Within r2SCAN, Mo5O14Cl2 (Cm) is found to have a net magnetic moment of 0.00 μB per atom. Within r2SCAN, Ni9Co3Mn2P7 (P-6) is found to have a volume of 11.3 Å³ per atom. IrNi3Th4 (P2_1/m) (spin-restricted) was studied in r2SCAN, where its formation energy equals -0.55 eV per atom. Within r2SCAN, AlSc4As (I422) is found to have a volume of 21.1 Å³ per atom. LaK6Sb3 (C2/m) was studied in r2SCAN+rVV10, where its volume equals 40.9 Å³ per atom. Within r2SCAN, SrLi8 (P4/nnc) is found to have a net magnetic moment of 0.00 μB per atom. Zr3S4 (Pm-3m) was studied in r2SCAN+rVV10, where its net magnetic moment equals 0.00 μB per atom. Within r2SCAN, Zn9ZrLa2 (R3m) is found to have a volume of 18.4 Å³ per atom. Within r2SCAN, BaPt6B4 (P6/mmm) is found to have a formation energy of -0.44 eV per atom. Within HSE06, HgSr2F6 (P-62m) is found to have a computed band gap of 5.30 eV. Within r2SCAN, MnLiO2 (P2_1/c) is found to have a density of 4.41 g/cm³, an energy above competing phases of -37 meV/atom and a cohesive energy of 4.83 eV/atom. Experimentally, MnLiO2 (orthorhombic, Pmmn) has a density of 4.2 g/cm³. Within r2SCAN+U, rutile CrO2 (P42/mnm) is found to have a density of 4.90 g/cm³ and a states at Fermi level of 0.14 per eV per atom. Measurements on it find a density of 4.8 g/cm³ (powder). Mg3SbAs (Pnma) was studied in r2SCAN+rVV10, where its volume equals 24.4 Å³ per atom. Within r2SCAN+rVV10, PtGeTe (Pca2_1) is found to have a density of 10.61 g/cm³, an energy above competing phases of 9 meV/atom and a cohesive energy of 4.73 eV/atom. Within r2SCAN+rVV10, Zn3Rb2GeSb4 (C222) is found to have a computed band gap of 0.00 eV. Ni2ErB2 (C2/c) was studied in PBE, where its shear modulus equals 68.4 GPa and its Young's modulus equals 180 GPa.